Within PBEsol+D3, an atomically thin sheet of AgBiPCl (R3m) (3 layers) (remark: doubtful) is found to have an electron work function of 3.62 eV.
A (111) film of Mo (about 8 Å thick) was studied in AM05, where its electron work function equals 3.97 eV.